First-principles data

Compound  Space group  System  Theory  Remark  Result
Ta5Si3  Fmmm  In substituting for Ta (11-fold site), 1 in 20  HISS  -  density of states within about 0.4 eV of the Fermi level 0.259 states/eV per atom
CrMoCN  P-3m1  neutral native nitrogen interstitial (N_i), 32-atom cell  r2SCAN  -  density of states within about 0.4 eV of the Fermi level 0.352 states/eV per atom
Ta8Nb3  C2/m  (110) surface, 8.9 Å film  PBEsol  -  density of states within about 0.2 eV of the Fermi level 1.172 states/eV per atom
Hf3MoRu2  -  thin film exposing the (110) face, about 11 Å thick, with Fe for the outermost Ru  HSE06  -  density of states within about 0.2 eV of the Fermi level 0.416 states/eV per atom; spin polarisation near the Fermi level -10.62 %; largest spin moment on one atom 2.755 μB
Ca2PtNi3  R-3m  neutral carbon at an interstitial site (C_i), 24-atom cell, from the pure elements  PBEsol  -  formation energy 0.2 eV
Rh3Ga(111)  Pm-3m  13.1 Å film  PBEsol  -  surface energy 1.8 J/m²
WRu12(001)  Im-3  10.7 Å film  PBEsol  -  surface energy 3.0 J/m²
BaSc2O4  I41/amd  substitutional bromine on the oxygen site (Br_O), 1 in 16  PBEsol  doubtful: the moment doesn't fit the electron count, so bands are partly filled on this k-mesh  computed widest gap near the Fermi level 3.025 eV; computed gap between filled and empty levels 0.000 eV
PdGeBi(100)  C2/m  13.1 Å film  HSE06  -  work function 4.2 eV
Y6C2PS3(010)  C2/m  11.3 Å film  vdW-DF2  -  density of states within about 0.2 eV of the Fermi level 0.495 states/eV per atom
CoPt3Ni3  Imm2  -  TM  -  density of states within about 0.2 eV of the Fermi level 1.054 states/eV per atom; spin polarisation near the Fermi level -61.53 %; largest spin moment on one atom 1.938 μB
Mo2Ru3Ni(11-20)  P3m1  5.4 Å film  HSE06  -  computed band gap 0.0 eV
Zn2STe  R3m  (11-20) surface, 4.0 Å film  PBEsol  -  electron affinity 3.1 eV
ordered Sn0.5Ge0.5(10-10)  P63mc  3.7 Å film, hydrogen-capped  r2SCAN  -  ionization potential 5.0 eV
Ti2V2N  P4/mmm  -  MS-PBEl  -  density of states within about 0.4 eV of the Fermi level 0.856 states/eV per atom
Ti3Ta3Si4  C2  Ga substituting for Si (site 3 of 3), 1 in 12  r2SCAN  -  lattice constant a 9.431 Å; lattice constant b 9.497 Å; lattice constant c 3.434 Å; mean distance from the doped site to its 9 nearest neighbours 2.632 Å; change in volume per atom 0.451 %
AuCu2(110)  I4/mmm  6.5 Å film  EAM (force field)  -  surface energy 1.3 J/m²
Hf2PdSi2(100)  Immm  3.8 Å film  PBEsol  -  work function 4.1 eV
BeZn4S5  I-4m2  (100) surface, 5.6 Å film  PET-OMAD-S (machine-learned potential)  -  surface energy 0.6 J/m²
Nb4Sn3  I4/mmm  neutral tin vacancy (V_Sn) (14-fold site), 35-atom cell, Nb-rich  PBEsol  doubtful  formation energy 2.0 eV
YCrO4  I41/amd  (110) surface, 5.0 Å film  PBEsol  -  work function 4.9 eV
ordered LaZn2Sn0.5Ge1.5  P-4m2  neutral tin-on-germanium antisite (Sn_Ge) (4-fold site), 30-atom cell, from the pure elements  PBEsol  -  formation energy 0.2 eV
Ir2CoNiAl4  P4/mmm  neutral O interstitial, 32-atom cell, from the pure elements  PBEsol  -  formation energy -1.3 eV
MgCd2SeTe2  Cm  neutral tellurium vacancy (V_Te) (site 2 of 4), 36-atom cell, from the pure elements  r2SCAN+D4  -  formation energy 3.1 eV